{"formula": "Ca2Cu4Ga5", "sg": "Immm", "xc": "r²SCAN", "3d orbital population per Cu atom (occupied states)": 9.7, "mean energy of the filled copper 3d states measured from the Fermi level [eV]": -3.36, "4s orbital population per Ga atom (occupied states)": 1.2, "mean energy of the filled gallium 4s states measured from the Fermi level [eV]": -6.73, "4p orbital population per Ga atom (occupied states)": 2.7, "mean energy of the filled gallium 4p states measured from the Fermi level [eV]": -3.14}
{"formula": "ScAgZn6", "sg": "P-6m2", "xc": "r²SCAN", "remark": "elastically unstable", "D_calc [g cm⁻³]": 7.23}